Calculated properties

Mg$_{2}$O$_{6}$SiTi (space group R3, rhombohedral), +1% [0001] uniaxial strain by PBE0 (remark: doubtful: it includes the strain energy of another functional's geometry) → E$_{strained}$ − E$_{unstrained}$ 2.526 meV atom⁻¹